Compound	Space group	Functional	Remark	Average ε_∞	Mean long-wavelength refractive index
trigonal CsSnSb	#156	PBEsol	doubtful	14.72	3.837